| formula | functional | remark | log10 k at 100 °C (high-pressure limit, k in cm³ molecule⁻¹ s⁻¹) | log10 k at 200 °C (high-pressure limit, k in cm³ molecule⁻¹ s⁻¹) | log10 k at 300 °C (high-pressure limit, k in cm³ molecule⁻¹ s⁻¹) | log10 k at 400 °C (high-pressure limit, k in cm³ molecule⁻¹ s⁻¹) |
|---|---|---|---|---|---|---|
| vapor-phase ligand metathesis of NbH3F2 with SiH4 giving NbH4F and SiH3F | transition-state theory with Eckart tunneling on PW6B95-D3(BJ)//ωB97X-D3(BJ) | not checked against measurements | -24.8 | -22.4 | -20.8 | -19.7 |